According to harmonic transition-state theory on RPBE//rev-vdW-DF2, the reaction Ru(EtCp)2* + H* → Ru(EtCp)* + EtCpH* on Ru(0001) precovered with 5.0 H per nm² (1.59 nm² cell, EtCpH: 1-ethylcyclopentadiene) (remark: the search may have missed a lower arrangement of the layer; only an estimate, as no saddle converged; may be too fast, as any rise to the separated fragments isn't counted) has a lg(k_f/s⁻¹) at 200 °C, site-normalised, unit coverages of -10.5, a lg(k_f/s⁻¹) at 300 °C, site-normalised, unit coverages of -6.5 and a lg(k_f/s⁻¹) at 400 °C, site-normalised, unit coverages of -3.7.